Simulation summary

r²SCAN+U predicts that double perovskite WCrCa<sub>2</sub>O<sub>6</sub> has a calculated VBM–CBM gap of 0.91 eV.

r²SCAN+rVV10 gives Co<sub>2</sub>TeSeBr<sub>2</sub> [Pmm2, No. 25] a net spin moment of 0.00 μB per atom.